Computed values

Compound	Space group	Case	experimental value	Functional	Remark	Static permittivity
Al4SbAs3	P-43m	-	-	PBEsol	doubtful	12
CsNaCl2	R-3m	-	-	PBE	-	8
SnGe2SiO8	Pmmm	(001)-plane biaxial strain: -1.5%	-	PBE	-	16
CaMg2Sb2	P-3m1	uniaxial ε_[1-100] = +2.4%, ε⊥ = 0	-	PBE	doubtful	18
MgCd2Te3	P3m1	-	-	PBEsol	doubtful	10
rock-salt NaBr	Fm-3m	-	static permittivity = 5.99 (bulk)	PBEsol	-	7
Al2AsP	P-4m2	[001] axis strained uniaxially by -3%	-	PBE+D3(BJ)	doubtful	11
wurtzite lithium fluoride	-	(11-20) plane strained biaxially by +2%, remaining dimensions unchanged	unstrained LiF (NaCl structure, Fm-3m): static permittivity = 9.27	PBEsol	-	5
Na2Be2AsSb	P-6m2	-	-	PBEsol	doubtful	14
Li2SrSnS4	I-42m	at 2 GPa	-	PBEsol	-	10
barium dibromide	Fm-3m	fixed BaCl2 cell	-	PBE	-	7
ThCN	C2/m	-1% biaxial strain in the (100) plane	-	r2SCAN	-	19